DFT results

With HISS, we obtain for Pb(Hf) in m-hafnium dioxide (net spin 1 μB at charge +1 and 0 μB at charge 0) (remark: from an extrapolated curve; such values missed their lab check) a relaxation energy (charge +1, from the geometry of charge 0) of 1.28 eV and a Huang Rhys factor (charge +1, from the geometry of charge 0) of 41.